Computed values

Q: What does rMS-RPBEl give for Pd$_2$VTa$_5$ (P$\bar{4}$m2, #115)?
A: The magnetic moment per atom is 0.11 μB/atom.

Task: estimate the MACE-MPA-0 (machine-learned potential) result for Ir$_3$Ru$_3$V$_2$ (R$\bar{3}$m, #166) (1:1 superlattice).
Answer: incompressibility 308 GPa

Task: estimate the SevenNet-0 (machine-learned potential) result for Ir$_{10}$TiTa (Pmmm, #47) (1:1 superlattice).
Answer: E$_{form}$ -0.45 eV per atom

Task: estimate the evGW@r²SCAN result for chalcopyrite SnMgSb$_2$.
Answer: calculated VBM–CBM gap 1.20 eV

Task: estimate the PBEsol result for GaCoMn$_2$ (F$\bar{4}$3m, #216) (remark: doubtful).
Answer: E$_{form}$ -0.17 eV per atom

Task: estimate the HSE03 result for VPt2Ga (P63/mmc).
Answer: magnetic moment per atom 0.48 μB/atom

Q: What does TASK give for RuFeV$_2$Ta$_4$ (P4/mmm, #123) (1:1 superlattice)?
A: The D(E) averaged from about 0.4 eV below to about 0.4 eV above E$_F$ is 0.631 states/eV per atom, the spin polarisation near the Fermi level is 7.27 % and the largest local magnetic moment (spin contribution) is 1.906 μB.

Q: What does SCAN+rVV10 give for V2RuPt (Pmmm) (1 + 1 superlattice)?
A: The D(E) averaged from about 0.4 eV below to about 0.4 eV above E$_F$ is 1.088 states/eV per atom.

Task: estimate the HISS result for Au$_2$CuLa (Cmcm, #63).
Answer: calculated VBM–CBM gap 0.00 eV

Q: What does TPSS give for Au$_2$TaMg (P4/mmm, #123)?
A: The E$_{form}$ is -0.25 eV per atom.

Q: What does TPSS give for LaGaSe2 (Pmn21)?
A: The mean atomic volume is 24.9 A^3/atom.

Task: estimate the rev-vdW-DF2 result for an isolated sheet of GaTeSiAs (two monolayers stacked with a 180° twist, tellurium above silicon).
Answer: interlayer binding energy of the bilayer 0.282 J/m^2